DFT results

- bare MgO (100) substrate, surface Mg atom (bonded to 4 O, and to F of the adsorbate; 0.1 Å below the adsorbate-free surface's top heavy atom; one of 2 alike) beside the adsorbed product of the step WF6 → WF5* + F*, adsorption density 0.71 nm⁻²: r2SCAN ΔSCF on r2SCAN+rVV10 geometries (remark: its lab check passed, but had no case like this; its calibration, in a metal, may not carry over; the product may have lower forms) Mg 2p3/2 BE (vs. E_vac of the adsorbate-free surface, one-point calibration to experiment) 54.33 eV